Simulation summary

DFT (r2SCAN) predicts that La2(SeO3)3 in Pnma has a Fröhlich α (electrons) of 5.67, a Fröhlich α (holes) of 5.77 and a mean polar LO phonon energy of 45 meV.
DFT (r2SCAN) gives Sr3Ga3Ge2SbO14 in P321 a Fröhlich α (electrons) of 2.71, an electron polaron stabilization energy of 125 meV, an e⁻ polaron eff. mass of 0.67 m0, a Fröhlich α (holes) of 11.8 and a mean polar LO phonon energy of 44 meV.